First-principles data

[HSE06] AuSnSe [Pnma, no. 62]: calculated electronic band gap = 0.00 eV
[HSE06] RbNaCd3O4 [Cm, no. 8]: calculated electronic band gap = 1.78 eV
[HSE06] NdPtSb [P6_3mc, no. 186] (remark: 4f levels left out): calculated electronic band gap = 0.00 eV
[GW (G₀W₀@r2SCAN)] α-Ca(BH4)2 [Fddd, no. 70]: calculated electronic band gap = 8.49 eV
[r2SCAN] Ag5Al [P2/m, no. 10]: calculated electronic band gap = 0.00 eV
[r2SCAN+rVV10] Cs2U2SnTe6 [C2/m, no. 12]: calculated electronic band gap = 0.08 eV
[HSE06] W3MoSe4S4 [P-6m2]: calculated electronic band gap = 0.85 eV
[r2SCAN] Ba2Mg6In3 [P-62m]: calculated electronic band gap = 0.00 eV
[r2SCAN] Ce2CmO6 [P-3m1, no. 164]: calculated electronic band gap = 0.00 eV
[HSE06] Mo2TeSe2S [P3m1, no. 156]: calculated electronic band gap = 0.00 eV
[HSE06] GaSb3Se6 [Cmc2_1, no. 36]: calculated electronic band gap = 1.46 eV
[HSE06] C12H15ClN4O7 [P-1, no. 2]: calculated electronic band gap = 2.28 eV
[HSE06] CrS2 [R-3m, no. 166]: calculated electronic band gap = 0.00 eV
[HSE06] Cs2BaNp2O7 [I4/mmm, no. 139]: calculated electronic band gap = 3.11 eV
[HSE06] BaCa2VF8 [P2/m, no. 10]: calculated electronic band gap = 3.62 eV
[HSE06] Na5AlO4 [Pmmn]: calculated electronic band gap = 4.07 eV